DFT results

When the (010) surface plane of NiPS (space group Pca2_1, orthorhombic) (11.0 Å film) is calculated with r2SCAN meta-GGA, the surface formation energy is 0.30 J/m^2.
When a neutral Pt vacancy (site 1 of 5) in TaFePt14 (space group P4/mmm) (32-atom cell, from the pure elements) is calculated with vdW-DF2 (remark: doubtful: it includes the strain energy of another functional's geometry), the formation enthalpy is -1.08 eV.
When Ni12ZnGe3 (space group Im-3m) is calculated with r2SCAN meta-GGA, the calculated bandgap energy is 0.00 eV.
We ran SOGGA on the (11-20) surface plane of Au4BaLa (space group P6/mmm, hexagonal) (7.1 Å film) and found that its vacuum work function is 3.46 eV.
When FeNbScSi2 (space group C2/m, monoclinic) is calculated with DFT-LDA, the DOS within ~0.4 eV of EF is 0.773 states/eV per atom.
When the (101) surface plane of Ba2Bi3O2Sr4 (space group I4/mmm, tetragonal) (9.9 Å film) is calculated with HSEsol, the DOS within ~0.2 eV of EF is 0.585 states/eV per atom.
When the (100) surface plane of BrHORb2 (space group P2_1/m, monoclinic) (13.1 Å film) is calculated with HSE06 hybrid DFT, the surface formation energy is 0.16 J/m^2.
When a neutral missing Pd atom (VPd) in AgPdY2 (space group P4/mmm, tetragonal) (32-atom cell) is calculated with r2SCAN meta-GGA, the average displacement of first-nearest-neighbor atoms away from the defect site is 0.000 Å and the maximum atomic displacement in the host lattice is 0.018 Å.